Computed values

| crystal | space group | case | experiment | theory | remark | result |
|---|---|---|---|---|---|---|
| Pb3S2Se (11-20) | No. 164 | slab thickness = 4.2 Å | - | hybrid DFT (HSE06) | - | ionization energy 5.2 eV |
| magnesium orthostannate (Mg2SnO4) | No. 55 | (010) slab, slab thickness = 4.9 Å | - | PBE0@PBE | - | electron affinity 2.6 eV |
| Hf5ZrTiN7 | No. 160 | - | - | DFT (PBE) | - | lattice constant a 3.196 Å; lattice constant c 54.69 Å |
| half-Heusler TiPtGe | No. 216 | Ir-for-Pt substitution (Ir(Pt)), on 1 of 8 sublattice sites | - | DFT (PBEsol) | doubtful: it includes the strain energy of another functional's geometry | substitution energy 0.7 eV |
| Ta2WMo (010) | No. 71 | slab thickness = 9.2 Å | - | WC | doubtful: it includes the strain energy of another functional's geometry | surface energy 2.8 J/m2 |
| CdMg3Te4 | No. 6 | - | - | DFT (PBEsol) | - | density 4.301 g/cm³; mean distance to the nearest neighbour 2.789 Å; lattice constant a 7.442 Å; lattice constant b 4.570 Å; lattice constant c 7.898 Å; β of the conventional cell 90.01 ° |
| CoGa3 | P42/mnm | (100) surface, 15.7 Å film | - | DFT (PBE) | - | work function 4.5 eV |
| YScN2 (110) | No. 123 | slab thickness = 16.6 Å | - | DFT (PBE) | - | electron affinity 3.2 eV |
| wurtzite beryllium oxide (10-10) | - | slab thickness = 7.0 Å | BeO (P63mc): electron affinity 1.5 eV | AM05 | - | electron affinity 1.3 eV |
| rutile vanadium dioxide (100) | - | slab thickness = 6.8 Å | VO2 (P21/c): work function 4.81 eV | RPBE | - | work function 5.5 eV |
| Pd2Pt2Si3Ge | No. 6 | - | - | MACE-MPA-0 (machine-learned potential) | - | volume 15 Å³/atom |
| WCrB8 | C2/m | C substituting for B (site 2 of 4), 4.17% C | - | DFT (PBE) | - | lattice constant a 7.444 Å; lattice constant b 2.930 Å; lattice constant c 7.423 Å; mean distance from the doped site to its 4 nearest neighbours 1.752 Å; change in volume per atom -0.506 % |